Formula & Case & Theory & Remark & Fermi-referenced Ir 4f7/2 XPS binding energy calibrated to a single measured peak [eV] & ΔBE(Ir 4f7/2) vs. the substrate peak [eV] \\
\hline
Ir(111)-(2×2)-O (θ = 1/4, fcc sites) & surface Ir atom (bonded to 9 Ir, and to C of the adsorbate; 1.1 Å below the adsorbate-free surface's top heavy atom) beside intact adsorbed CF, coverage 0.98 per nm² & PBEsol ΔSCF on r2SCAN+rVV10 geometries & its lab check passed, but had no case like this; at best metastable, as a reacted form is lower; a bond of the surface opens & 60.59 & -0.21 \\